Pb3ZnSe3Te in R3m by SCAN+rVV10 (remark: doubtful: it includes the strain energy of another functional's geometry) → E_form -0.4 eV/atom
CrAg5 in Cmmm by PET-OMat-S (machine-learned potential) → E_form 0.2 eV/atom
CsRbV2N4 in F-43m by LDA (remark: doubtful: it includes the strain energy of another functional's geometry) → E_form -1.0 eV/atom
ScGa2AlN4 in Amm2 by rSCAN (remark: doubtful: it includes the strain energy of another functional's geometry) → E_form -1.1 eV/atom
Sr2ZnCd3Sn2Si2 in C2 by r2SCAN → E_form -0.3 eV/atom
Zr2VRe in R-3m by HSE06 → E_form -0.4 eV/atom
GaInN2 in Pmn21 by PET-MAD-S 1.6 (machine-learned potential) → E_form -0.4 eV/atom
ZrTiGe2 in P2/m by r2SCAN+SOC → E_form -0.6 eV/atom
BeHg3Te2S2 in Cmm2 by HSE06 → E_form -0.3 eV/atom
Ga2Al2N3P in Cmm2 by PET-OMAD-S (machine-learned potential) → E_form -0.7 eV/atom
Ni2CuAuSn8 in I4/mmm by r2SCAN → E_form 0.0 eV/atom
Pb2AlTaO6 in Fm-3m by SevenNet-l3i5 (machine-learned potential) → E_form -2.2 eV/atom
Nb4VC2N3 in P-6m2 by r2SCAN → E_form -0.9 eV/atom
RbCu3S2 in C2/m by HSE06 → E_form -0.6 eV/atom
Sn2TiS2Se4 in P-3m1 by r2SCAN+D3(BJ) → E_form -0.8 eV/atom
V6TaMo in P4/mmm by PET-OMAD-S (machine-learned potential) → E_form 0.0 eV/atom
Zn3Ge3P3SbAs2 in Cm by MACE-MPA-0 (machine-learned potential) → E_form -0.2 eV/atom
K2HgSiSe4 in I-42m by LDA → E_form -0.8 eV/atom
Nb3Ge2Sn in P3m1 by PBEsol → E_form 0.4 eV/atom
Cu2B2STe2Se in C2 by r2SCAN+D3(BJ) (remark: doubtful: it includes the strain energy of another functional's geometry) → E_form -0.1 eV/atom
Pt4Au in R-3m by r2SCAN+D3(BJ)-ATM → E_form 0.0 eV/atom
Sr2BaGa in P4mm by HSE06 → E_form -0.2 eV/atom
Ba2In2O5 in C2/m by SevenNet-l3i5 (machine-learned potential) → E_form -2.0 eV/atom
RuW2AlN4 in P3m1 by r2SCAN+SOC → E_form -0.3 eV/atom